Calculated properties

r2SCAN run on MgScAlO4 in R3m, (11-20) surface, 6.5 Å film finished: electron affinity = 1.71 eV